crystal, system, functional, remark, result
the reaction MoH2Cp2* → MoHCp2* + H* on Mo(321) precovered with 10.8 O per nm², 1.67 nm² cell, harmonic transition-state theory on rev-vdW-DF2, "this method missed its lab check on clean surfaces' barriers; no saddle, as the path falls straight to the products; may be too fast, as any rise to the separated fragments isn't counted", "log10 of the reactive sticking coefficient at 300 °C, neglecting site blocking by the layer 0.0"
NH3* decomposition to NH2* + H* over Rh(211) in the presence of coadsorbed ethylcyclopentadienyl (EtCp) at 1.7 nm⁻², 1.78 nm² cell, harmonic transition-state theory on RPBE//rev-vdW-DF2, any barrier to entering the layer is left out, "log10 of the reactive sticking coefficient at 300 °C, neglecting site blocking by the layer -8.2"
CH3OH* → CH2OH* + H* on Ru(10-15) with 2.2 trimethylenemethane units per nm² preadsorbed, "1.35 nm² cell, tmm: trimethylenemethane", harmonic transition-state theory on optB88-vdW//rev-vdW-DF2, "the same calculation in rev-vdW-DF2 missed its lab check on clean surfaces' barriers; the layer has a lower arrangement that the search missed; the barrier may be far too high, as the path may not begin at the reactant's lowest pose; counts from the reactant's rearranged layer; the top may be too high, as its layer is in a higher form than the reactant's; the search may have missed a lower arrangement of the layer; any barrier to entering the layer is left out", "log10 of the reactive sticking coefficient at 300 °C, neglecting site blocking by the layer -2.2"
the reaction Co(CO)3(NO)* → Co(CO)3* + NO* on Co/Si-terminated CoSi(100) precovered with 13.7 Si per nm², 1.17 nm² cell, harmonic transition-state theory on r²SCAN+rVV10//rev-vdW-DF2, "the same calculation in rev-vdW-DF2 missed its lab check on clean surfaces' barriers; the surface itself rearranges; the slab's lower magnetic state isn't used; may be too fast, as any rise to the separated fragments isn't counted", log10 of the fraction of gas-phase collisions with the surface that lead to reaction at 300 °C 0.0